Calculated properties

aluminum (111) (clean starting surface, added bromine coverage 3.6 nm⁻²), recoil ejection of AlBr from the surface, outward-normal kick to the whole AlBr group incl. shared ligands, 9 Al-Al and 1 Br-Al bonds to the surface, Al 2.66 Å below the highest atom, 0.83 nm² cell, 0 K, single trajectory at 3.212 eV recoil | r²SCAN molecular dynamics | F_restoring on AlBr at t = 23.01 fs 0.76 eV/Å | F_restoring on AlBr at t = 44.76 fs 0.78 eV/Å | F_restoring on AlBr at t = 70.07 fs 1.17 eV/Å | F_restoring on AlBr at t = 97.34 fs 1.31 eV/Å | F_restoring on AlBr at t = 132.4 fs 1.19 eV/Å | F_restoring on AlBr at t = 183.05 fs 0.60 eV/Å